Computed values

We ran r²SCAN+rVV10 on the etch step (*O)3GeF + H2O(g) → (*O)2GeF(OH) + *OH (H2O breaking the Ge-O back bond; Ge in place of the reacting Si atom) on (101)-oriented α-cristobalite SiO<sub>2</sub> with 4.9 single surface silanol groups per square nanometer (1.63 nm² surface cell) and found that its Ge-O distance at the transition state (a bond that the reaction forms) is 1.87 Å, its O-H distance at the transition state (a bond that the reaction forms) is 1.27 Å, its oxygen–hydrogen separation in the transition state for the bond that breaks is 1.17 angstrom, its germanium–oxygen separation in the transition state for the bond that breaks is 2.11 angstrom and its lower limit on the imaginary-mode frequency ν<sub>i</sub> at the saddle point is 839 cm^-1.
When the etch step (*Ge)3GeCl + H2O(g) → (*Ge)2GeCl(OH) + *GeH (H2O breaking the Ge-Ge back bond) on Ge(111) with a monolayer of Cl (one on each outermost Ge atom) (1.25 nm² surface cell) is calculated with r²SCAN+rVV10, the Ge-O distance at the transition state (a bond that the reaction forms) is 1.84 Å, the Ge-H distance at the transition state (a bond that the reaction forms) is 1.64 Å, the oxygen–hydrogen separation in the transition state for the bond that breaks is 1.35 angstrom, the scissile Ge–Ge bond length in the transition-state geometry is 3.46 angstrom and the lower limit on the imaginary-mode frequency ν<sub>i</sub> at the saddle point is 728 cm^-1.
When the etch step (*Ge)2(*SiH)Ge(OH) + H2O(g) → (*Ge)2Ge(OH)2 + *SiH2 (H2O breaking the Ge-Si dimer bond) on H-terminated Si<sub>0.5</sub>Ge<sub>0.5</sub>(100)-(2×1) surface with one H per dimer atom (1.22 nm² surface cell) is calculated with r²SCAN+rVV10 (remark: one random arrangement of the alloy), the germanium-oxygen distance in the transition-state geometry, for the bond that forms is 2.13 angstrom, the silicon-hydrogen distance in the transition-state geometry, for the bond that forms is 2.32 angstrom, the oxygen-hydrogen distance in the transition-state geometry, for the bond that breaks is 1.00 angstrom, the germanium-silicon distance in the transition-state geometry, for the bond that breaks is 3.24 angstrom and the lower bound on the imaginary frequency of the first-order saddle point is 156 cm^-1.
When the etch step (*Si)GeH(OH)2 + H2O(g) → *SiH + GeH(OH)3(g) (H2O breaking the last Ge-Si back bond) on Si(111), with one H on each top Si atom (1.15 nm² cell) is calculated with r²SCAN+rVV10, the germanium-oxygen distance in the transition-state geometry, for the bond that forms is 1.98 angstrom, the silicon-hydrogen distance in the transition-state geometry, for the bond that forms is 2.15 angstrom, the oxygen-hydrogen distance in the transition-state geometry, for the bond that breaks is 1.03 angstrom, the germanium-silicon distance in the transition-state geometry, for the bond that breaks is 3.20 angstrom and the lower bound on the imaginary frequency of the first-order saddle point is 139 cm^-1.